* ScAl2N3 (P-6m2), +0.75% uniaxial deformation along [1-100]: PBEsol energy relative to the unstrained cell 0.290 meV/atom, uniaxial stress, positive in tension 1.203 GPa
* Ti4Pt4In2BiSb (I-4), +3% uniaxial deformation along [110]: r2SCAN+D3(BJ)-ATM energy relative to the unstrained cell 8.474 meV/atom, uniaxial stress, positive in tension 4.596 GPa
* AlBN2 (Cm), +1% (010) biaxial strain, out-of-plane dimension fixed: r2SCAN+rVV10 energy relative to the unstrained cell 2.640 meV/atom, mean in-plane stress, positive in tension 5.258 GPa
* GaAl2P3 (I-4m2), -1% (001) biaxial strain: PET-MAD-S 1.6+D3(BJ) (machine-learned potential) energy relative to the unstrained cell 1.634 meV/atom, mean in-plane stress, positive in tension -1.318 GPa
* ordered CuIn0.5Ga0.5Se2 (I-4), +2% uniaxial deformation along [110]: GAM energy relative to the unstrained cell 1.660 meV/atom, uniaxial stress, positive in tension 1.101 GPa
* Cd2HgZn3S6 (P3m1), -1% (10-10) biaxial strain: Stillinger-Weber (force field) energy relative to the unstrained cell 2.036 meV/atom, mean in-plane stress, positive in tension -1.486 GPa
* ordered Mg0.5Zn0.5S0.25Te0.75 (Pmm2), uniaxially strained by +3% along [100], zero transverse strain: PET-MAD-S 1.6 (machine-learned potential) energy relative to the unstrained cell 5.675 meV/atom, uniaxial stress, positive in tension 2.051 GPa
* ordered ZnS0.25Se0.25Te0.5 (Cm), +1.5% uniaxial deformation along [010]: LDA energy relative to the unstrained cell 1.282 meV/atom, uniaxial stress, positive in tension 1.149 GPa